Si (space group #227), perfect 60° dislocation with an interstitial Mo at its core,, Burgers vector 1/2⟨110⟩, line along ⟨110⟩, glide plane (111), core structure: glide set, with a 5/7 ring and its core atoms paired along the line, one defect per 15.4 Å of line by DFT-r2SCAN → distance from Mo to its nearest atom (at the core, charge 0) 2.32 Å, Löwdin charge of Mo (at the core, charge 0) 0.14 e, distance of its best site from the core's centre (charge 0) 4.0 Å, excess Voronoi volume of its best site in the clean core (charge 0) -0.6 %
an extra Mo atom in amorphous GeS2, charge 0, mean over cells' lowest sites by DFT-r2SCAN (remark: this method missed its lab check; a learned potential made the glass; the guest binds to a flaw of the glass in some cells) → distance from Mo to its nearest atom 2.11 Å
added Mo atom in a-WO3, q = +6, average of the lowest-energy sites of the cells by DFT-r2SCAN (remark: this method missed its lab check; a learned potential made the glass) → distance from Mo to its nearest atom 1.71 Å